First-principles data

Ag2In2Te3S (C2) by PBEsol -> formation energy -0.26 eV per atom
Rh2Pd7 (P-31m), (10-10) surface plane, 8.2 Å slab by r²SCAN -> work function 4.68 eV
Hf3Si2 (P4/mbm), (101) surface plane, 6.4 Å slab by PBEsol -> surface energy 2.57 J/m²
RhAg3Zn4 (P4/mmm), neutral zinc antisite on the silver site (14-fold site), relative to the pure elements, supercell of 32 atoms by mBEEF (remark: doubtful: it includes the strain energy of another functional's geometry) -> formation energy 0.12 eV
SrLa2 (I4/mmm), (110) surface plane, 5.3 Å slab by r²SCAN -> surface energy 0.60 J/m²
Ca2Pd4SnSi3 (P-4m2), substitutional gallium on the silicon site (5-fold site), 1 of 12 replaced by HSE06 (remark: doubtful: it includes the strain energy of another functional's geometry) -> substitution energy 0.07 eV
anti-K2NiF4-type K4OBr2, neutral potassium self-interstitial, relative to the pure elements, supercell of 35 atoms by SevenNet-0+D3(BJ) (machine-learned potential) -> formation energy 0.06 eV
AgNCO (P21/m), 2D form, 2-layer by vdW-DF-C09 -> mean electron effective mass 2.09 electron masses
AgIn, thin film exposing the (100) face, around 13 Å in thickness, indices relative to the ordered structure's axes, outermost In exchanged for Al by HSE12s -> calculated band gap 0.00 eV
ScAlGe (I4/mmm) by r2SCAN+rVV10 -> calculated band gap 0.00 eV
Nb3Hf2VGeSi2 (Amm2) by PBEsol -> calculated band gap 0.00 eV
Ga4B2P4SbAs (C222) by r²SCAN -> mean electron effective mass 0.31 electron masses